{"formula": "ScNbCoSi₂", "sg": "C2/m", "xc": "GGA-PBEsol", "density of states within about 0.2 eV of the Fermi energy [states/eV per atom]": 0.716}
{"formula": "Sb2MoO6", "sg": "Aea2", "xc": "PET-OMat-S (machine-learned potential)", "polycrystalline shear modulus in the Voigt-Reuss-Hill approximation [GPa]": 22.35, "Hill-averaged Young's modulus [GPa]": 52.18, "VRH Poisson's ratio": 0.167, "vL (polycrystal) [km s⁻¹]": 3.240, "polycrystalline transverse sound velocity [km s⁻¹]": 2.048, "θD from the mean sound velocity [K]": 271.6}
{"formula": "Hf₂ZrSnSe₈", "sg": "C2/m", "xc": "BEEF-vdW", "remark": "doubtful: it includes the strain energy of another functional's geometry", "formation energy from the elements [eV/atom]": -1.03}
{"formula": "Mg₃HgZnTe₅", "sg": "R3m", "xc": "HSE06 hybrid DFT", "computed band gap [eV]": 1.48}